Calculated properties

Compound & Space group & Case & Method & Remark & Result \\
\hline
N occupying the oxygen site in amorphous 2:1:3 In-Ga-Zn oxide & - & at the oxygen site bound to zinc at 1.85 and 2.10 Å and to indium at 2.15 Å before defect formation & DFT (r2SCAN) & a learned potential made the glass; not checked against measurements, and a related check on crystals missed; one site in one model & charge-state transition level (+1/-1) referenced to the VBM 0.56 eV \\
O vacancy in freestanding monolayer BiOCl & - & - & dielectric-dependent range-separated hybrid r²SCAN & such values missed their lab check & charge-state transition level (+2/0) referenced to the VBM 3.02 eV; charge-state transition level (+2/0) under the CBM 1.92 eV; (+2/0) charge transition level relative to the vacuum level -5.79 eV; charge-state transition level (0/-2) referenced to the VBM 4.18 eV; charge-state transition level (0/-2) under the CBM 0.75 eV; (0/-2) charge transition level relative to the vacuum level -4.63 eV \\
Se adsorbed on free-standing single-layer InSe & - & - & dielectric-dependent range-separated hybrid r²SCAN & the same atoms are lower as another defect; a charge is only barely stable; such values missed their lab check & charge-state transition level (0/-1) referenced to the VBM 3.15 eV; charge-state transition level (0/-1) under the CBM 0.03 eV; (0/-1) charge transition level relative to the vacuum level -3.80 eV \\
HfSiO4 & I41/amd & interstitial H, in its lowest form at each charge & DFT (r2SCAN) & not checked against measurements & charge-state transition level (+1/-1) referenced to the VBM 3.86 eV; pressure coefficient of ε(+1/-1) − E_V 3 meV/GPa; pressure coefficient of E_C − ε(+1/-1) 21 meV/GPa \\
As2Se3 & C2/m & W at the As position, at the 4i position with 6 Se nearest neighbours at 2.68 Å on average & r²SCAN+rVV10 with HSE06 band edges & spin-orbit coupling matters here, and is left out; less sure for a partly filled d or f shell; a charge may not be stable; this method missed its lab check & charge-state transition level (+1/0) referenced to the VBM 0.78 eV; charge-state transition level (+1/0) under the CBM 0.28 eV; charge-state transition level (0/-1) referenced to the VBM 0.81 eV; charge-state transition level (0/-1) under the CBM 0.25 eV; charge-state transition level (-1/-3) referenced to the VBM 0.88 eV; charge-state transition level (-1/-3) under the CBM 0.18 eV \\
low quartz (O2Si) & - & Pd at the Si position, ground-state structure at each charge state q & hybrid DFT (HSE06) & the spin is unsure; not checked against measurements & charge-state transition level (+1/0) referenced to the VBM 0.84 eV; pressure coefficient of ε(+1/0) − E_V 53 meV/GPa; pressure coefficient of E_C − ε(+1/0) 53 meV/GPa \\
N on O's site in amorphous In-Ga oxide (In:Ga = 1:5) & - & at an O site originally bonded to Ga at 1.84 Å, Ga at 1.90 Å, Ga at 1.98 Å & hybrid DFT (HSE06) & a learned potential made the glass; not checked against measurements, and a related check on crystals missed; one site in one model; includes a lasting rearrangement of the glass & charge-state transition level (+1/-1) referenced to the VBM 2.17 eV \\
1T-HfS2 & - & interstitial P atom & r²SCAN+rVV10 with HSE06 band edges & a lower state may be missing; the guest may have taken a host atom's site & charge-state transition level (+3/-1) referenced to the VBM 1.47 eV; charge-state transition level (+3/-1) under the CBM 0.38 eV \\
zinc-blende Ge0.5Si0.5 & F-43m & Nb at the Ge position & hybrid DFT (HSE06) & less sure for a partly filled d or f shell; a charge may not be stable & charge-state transition level (+1/0) referenced to the VBM 0.14 eV; charge-state transition level (+1/0) under the CBM 0.95 eV; charge-state transition level (0/-1) referenced to the VBM 0.37 eV; charge-state transition level (0/-1) under the CBM 0.73 eV \\
1T-SnSe2 (monolayer, free-standing), defect: Sb adatom & - & - & dielectric-dependent range-separated hybrid r²SCAN & such values missed their lab check & charge-state transition level (+2/+1) referenced to the VBM 0.44 eV; charge-state transition level (+2/+1) under the CBM 1.92 eV; (+2/+1) charge transition level relative to the vacuum level -6.60 eV \\
monoclinic ZrO2 & P21/c & Si on O's site, on the 4e site with 3 Zr + 1 O neighbours at a mean 2.21 Å & hybrid DFT (HSE06) & an unsure finite-size correction; the host's gap may be too narrow & charge-state transition level (+6/+4) referenced to the VBM 2.99 eV; charge-state transition level (+6/+4) under the CBM 2.28 eV \\
GaInO4Zn & R3m & Sr at the Ga position & hybrid DFT (HSE06) & the host's gap may be too narrow; not checked against measurements & charge-state transition level (0/-1) referenced to the VBM 0.74 eV; charge-state transition level (0/-1) under the CBM 2.30 eV \\
α-Al2O3 & - & Os at the Al position, spin magnetic moments of 2 and 3 μB in charge states +3 and +2, respectively & DD-r²SCAN & - & charge-state transition level (+3/+2) referenced to the VBM 0.72 eV; charge-state transition level (+3/+2) under the CBM 9.43 eV \\
W-site Fe in free-standing 2H-WSe2 single layer & - & - & r²SCAN+rVV10 & such values missed their lab check & charge-state transition level (+1/0) referenced to the VBM 0.26 eV; charge-state transition level (+1/0) under the CBM 1.45 eV; (+1/0) charge transition level relative to the vacuum level -5.09 eV; charge-state transition level (0/-1) referenced to the VBM 1.09 eV; charge-state transition level (0/-1) under the CBM 0.62 eV; (0/-1) charge transition level relative to the vacuum level -4.26 eV \\
indium–nitrogen-vacancy complex, with indium on the boron sublattice, in a free-standing hexagonal BN monolayer & - & - & r²SCAN+rVV10 + SOC & such values missed their lab check & charge-state transition level (+1/0) referenced to the VBM 1.05 eV; (+1/0) charge transition level relative to the vacuum level -4.99 eV; charge-state transition level (0/-1) referenced to the VBM 2.95 eV; (0/-1) charge transition level relative to the vacuum level -3.09 eV \\
Se replacing one Ge atom in isolated 1L puckered GeSe & - & - & rev-vdW-DF2 & a carrier spreads over the cell; the same atoms are lower as another defect; such values missed their lab check & charge-state transition level (0/-1) referenced to the VBM 0.37 eV; charge-state transition level (0/-1) under the CBM 0.82 eV; (0/-1) charge transition level relative to the vacuum level -4.34 eV \\
zinc-blende GaP & - & interstitial Fe atom & hybrid DFT (HSE06) & a lower state may be missing; less sure for a partly filled d or f shell; this method missed its lab check & charge-state transition level (+2/+1) referenced to the VBM 0.41 eV; charge-state transition level (+2/+1) under the CBM 1.85 eV; charge-state transition level (+1/0) referenced to the VBM 1.76 eV; charge-state transition level (+1/0) under the CBM 0.50 eV \\
monoclinic HfO2 & P21/c & F on O's site next to a vacancy of O, on the O site with 4 Hf neighbours at a mean 2.20 Å and the O site with 3 Hf neighbours at a mean 2.08 Å, net spin 1 μB at charge +2 and 0 μB at charge +1, in a metastable form at charge +2 & hybrid DFT (HSE06) & the pair isn't bound at some charges & charge-state transition level (+2/+1) referenced to the VBM 3.41 eV; charge-state transition level (+2/+1) under the CBM 2.31 eV \\
O_i defect in amorphous In-Zn oxide, cation ratio In:Zn = 2:1 & - & at a site where it rests at charge 0 as a peroxide ion, with O bonded to Zn at 2.02 Å, In at 2.31 Å, and O bonded to In at 2.12 Å, Zn at 2.15 Å, Zn at 2.16 Å & HSE06 (relaxed in HSE06) & a learned potential made the glass; not checked against measurements, and a related check on crystals missed; one site in one model & charge-state transition level (0/-2) referenced to the VBM 1.38 eV \\
cubic O3Y2 & Ia-3 & interstitial W atom & r²SCAN with HSE06 band edges & a lower state may be missing; spin-orbit coupling matters here, and is left out; less sure for a partly filled d or f shell; the host's gap may be too narrow & charge-state transition level (+1/0) referenced to the VBM 4.24 eV; charge-state transition level (+1/0) under the CBM 1.41 eV \\
hexagonal La2O3 & - & interstitial H atom next to Si at the La position, ground-state structure at each charge state q & hybrid DFT (HSE06) & not checked against measurements & charge-state transition level (+2/0) referenced to the VBM 3.55 eV; pressure coefficient of ε(+2/0) − E_V -7 meV/GPa; pressure coefficient of E_C − ε(+2/0) 12 meV/GPa \\
HfZrO4 & P-1 & As on Zr's site, an ordered alloy & DD-RSH-CAM & this method missed its lab check & charge-state transition level (+1/-1) referenced to the VBM 3.03 eV; charge-state transition level (+1/-1) under the CBM 3.48 eV \\
CuAu-ordered GaAlAs2 & P-4m2 & P on Ga's site, an ordered alloy & DD-RSH-CAM & - & charge-state transition level (+2/+1) referenced to the VBM 0.82 eV; charge-state transition level (+2/+1) under the CBM 1.22 eV; charge-state transition level (+1/0) referenced to the VBM 1.14 eV; charge-state transition level (+1/0) under the CBM 0.89 eV; charge-state transition level (0/-1) referenced to the VBM 1.78 eV; charge-state transition level (0/-1) under the CBM 0.25 eV \\
adatom of H on free-standing monolayer WS2 (2H) under 2% biaxial tension & - & - & rev-vdW-DF2 & such values missed their lab check & charge-state transition level (0/-1) referenced to the VBM 1.55 eV; charge-state transition level (0/-1) under the CBM -0.10 eV; (0/-1) charge transition level relative to the vacuum level -4.32 eV \\